Simulation summary

formula	symmetry	method	average distance d_avg from Sb to the 12 nearest atoms [Å]
Ni3Ag6Sb2	C2/m	DFT (PBEsol)	2.841